Simulation summary

Compound & Symmetry & Case & Theory & Remark & Q (V_Ir mechanism, equilibrium, Ir-rich, from the most stable site) [eV] & O-rich equilibrium activation enthalpy of diffusion via V_Ir, with its most stable site as the zero of energy [eV] \\
\hline
IrO₂ (iridium oxide) & P4₂/mnm, No. 136 & dissolved Mg, chemical potentials bounded by the elemental phases or spontaneous vacancy formation, competing compounds not considered & r2SCAN & this method missed its lab check; this route is in doubt & 8.92 & 6.07 \\